Ba2MnBi2 (Ibam) was studied in r2SCAN+rVV10, where its density equals 6.57 g/cm³, its energy above competing phases equals -20 meV/atom and its cohesive energy equals 3.51 eV/atom.